- SrHfS3 (R-3): r2SCAN+rVV10 calculated bandgap 2.75 eV
- SrCa4La (P4/mmm): DFT-r2SCAN unscreened Drude plasma frequency ħω_p 2.36 eV, smallest principal value of unscreened ħω_p 1.54 eV, energy of the lowest plasmon mode 4.24 eV, transparency bandwidth above the plasmon resonance 0.00 eV, plasmonic FOM (−Re ε/Im ε) at 633 nm 1.2, solar absorptance at zero transmittance 33 %
- Cs3Sn2Br5Cl2 (I4/mmm): r2SCAN+rVV10 density-of-states mass of conduction electrons 0.83 m0, NC (300 K) 1.9e+19 cm^-3, energy offset of the second conduction band from the first 0.00 eV, effective hole mass 0.14 m0, density-of-states mass md* for holes 0.42 m0, effective valence band density of states (300 K) 6.9e+18 cm^-3
- La3Bi2Sb (Immm): r2SCAN+rVV10 interband contribution to ε2 at 3 eV 11, interband contribution to ε2 at 5 eV 10
- TaRhTe4 (Pmn21): r2SCAN+rVV10 unscreened plasma frequency 1.09 eV, rms band velocity at the Fermi level 3.17 ×10⁵ m/s, electrical resistivity times electron MFP 141 ×10⁻¹⁶ Ω m², plasma frequency along the direction where it is lowest 0.66 eV, Drude plasma energy (maximum over directions) 1.60 eV, resistivity scaling figure of merit ρλ for the best axis 70.3 ×10⁻¹⁶ Ω m²
- Cs2TaSI5 (I4mm): r2SCAN+rVV10 electric field gradient Vzz at Cs -2.87 ×10²¹ V/m², EFG asymmetry (Cs) 0.49, absolute value of the nuclear quadrupole coupling constant of cesium 0.238 MHz, highest NQR transition frequency for Cs 0.050 MHz, electric field gradient Vzz at Ta -27.4 ×10²¹ V/m², EFG asymmetry (Ta) 0.00
- SrCoO2Br (Cmcm): r2SCAN+U energy above hull (E_hull) 15 meV/atom, mass per unit volume 4.42 g/cm3
- Li2AgP4O12 (P-1): r2SCAN shifted to the HSE06 gap refractive index at 589 nm in a direction 49° from the a axis 1.58, refractive index at 47° from [001] at a wavelength of 589 nm 1.73, refractive index n at 38° from [010] (λ = 589 nm) 1.90
- ZrBeGe (P63/mmc): DFT-r2SCAN ratio of absorption cross-section to particle volume for a small sphere suspended in water at wavelengths of 400 to 700 nm 14 μm²/μm³, ratio of absorption cross-section to particle volume for a small sphere suspended in water at wavelengths of 700 to 1350 nm 5.1 μm²/μm³
- TlMoF6 (C2/m): DFT-HSE06 max abs(m) in Mo atomic spheres 0.53 μB
- RbMgPuTe3 (P21/m): r2SCAN+rVV10 shifted to the HSE06 gap static index of refraction (electronic only) 2.28, high-frequency dielectric constant 5.18, refractive index at 589 nm 2.47, optical anisotropy Δn in the long-wavelength limit 0.207, double refraction for 589 nm light 0.354, direct-transition absorption onset at α = 1 × 10⁴ cm⁻¹ 2.29 eV
- AgPb(SeO3)2 (C2/c): DFT-r2SCAN Ag spin moment magnitude (with SOC) 0.42 μB
- IrAgGa4 (Cmmm): DFT-r2SCAN DOS at EF with SOC 0.24 per eV per atom
- La4Co3O10 (Fmm2): r2SCAN+U magnetic polarization J 0.28 T, electron spin polarisation at εF 100 %
- C4H5N3I2 (P-1): r2SCAN+rVV10 ⟨q_Bader⟩(C) 0.22 e, ⟨q_Bader⟩(H) 0.04 e, ⟨q_Bader⟩(N) -0.54 e, ⟨q_Bader⟩(I) 0.27 e
- lead sulfide (PbS) (P63/m): r2SCAN shifted to the HSE06 gap + SOC calculated energy difference ΔE (absorption onset minus band gap) 0.11 eV, direct-transition absorption onset at α = 10 × 10⁴ cm⁻¹ 1.88 eV, direct contribution to the absorption coefficient at 589 nm 20 per μm, ideal solar cell efficiency η (thickness L = 0.5 μm, direct absorption) 26.7 %